Calculated properties

crystal	symmetry	system	theory	calculated energy gap [eV]
Al1 Cu2 Rh1	Pmm2	-2% biaxial strain in the (001) plane	r2SCAN	0.00
S1 Sc2 Te2	R-3m	+0.8% biaxial strain in the (0001) plane	rev-vdW-DF2	0.00
Al5 As3 In1 P3	P3m1	-0.75% uniaxial strain along [11-20]	HSE06	1.22
Ir2 Nb1 O8 V1	Cmm2	-	optB88-vdW	0.35